formula, symmetry, case, method, remark, result
atomic F adsorbate on the Al3Ta(110) surface with Al termination, -, -, r2SCAN+rVV10//rev-vdW-DF2, the same calculation in rev-vdW-DF2 missed its lab check, "adsorption energy, with more negative values meaning stronger binding -5.42 eV; ΔE_form (ref. HF(g) and H2(g)) -1.75 eV"
MgO, Fm-3m, "N on O's site, charge 0, spin 1/2, about D3d symmetry, nucleus: O with 6 Mg at 2.10 Å, 5.94 Å from the atom with the most spin, mean of 6 alike", r2SCAN on HSE06 geometries, in a test radical the isotropic part was over 25% off the all-electron value, isotropic ¹⁷O HFCC -0.40 MHz; ¹⁷O anisotropic HFCC A_aniso (A∥ = A_iso + 2A_aniso) -0.32 MHz
a-InGaZnO (In:Ga:Zn = 4:2:3), -, "O atom (bonded to 2 In, 1 Ga and 1 Zn; 3.04 Å from the defect) at interstitial H (charge -1; as H on metal; nearest metals Zn at 1.8 Å, In at 1.9 Å, Zn at 3.0 Å, Zn at 3.1 Å and In at 3.2 Å)", HSE06 on r2SCAN geometries, such values missed their lab check; a learned potential made the glass; usually not the lowest form at this charge, nuclear quadrupole coupling constant C_Q of ¹⁷O 2.73 MHz
gas-phase dissociation SeH(OEt) → SeH + OEt, -, -, ωB97M-V//ωB97X-D3(BJ), not checked against measurements; a structure keeps a stray imaginary mode, dissociation energy at 0 K 2.06 eV
amorphous InGaZnO4, -, "Zn atom (bonded to 4 O at 1.86 to 2.08 Å), defect-free, quenched sample 4", LAK on r2SCAN geometries, such values missed their lab check; a learned potential made the glass, ⁶⁷Zn quadrupolar coupling constant C_Q -21.7 MHz
an isolated pair of neutral Ga and Pd atoms, -, "lowest electronic state found, spin-unrestricted", scalar-relativistic Hartree-Fock, unlike r2SCAN's, net number of unpaired spins at a separation of 0.7 Å 3; net number of unpaired spins at a separation of 0.8 Å 3; net number of unpaired spins at a separation of 1.1 Å 3
the reaction Al(CH3)2Cl2* + Ti(CH3)Cl2* → Ti(CH3)2Cl2* + Al(CH3)Cl2* on Al-terminated γ-TiAl(110), -, -, rev-vdW-DF2, this method puts whole depositions too far uphill, "surface reaction energy ΔE, each adsorbate in its own cell -0.59 eV"
a-InGaZnO (In:Ga:Zn = 2:1:3), -, "In atom (bonded to 5 O; to 6 O without the defect; 2.48 Å from the defect) at an O vacancy (charge +2; the missing O was bonded to 2 In, 1 Ga and 1 Zn; nearest metals In at 2.4 Å, In at 2.5 Å, Zn at 2.6 Å, Ga at 2.8 Å and Zn at 2.9 Å)", r²SCAN, "such values missed their lab check, which had only other elements; a learned potential made the glass", ¹¹⁵In nuclear quadrupole coupling constant (C_Q) -226 MHz; asymmetry parameter η of the electric field gradient tensor 0.66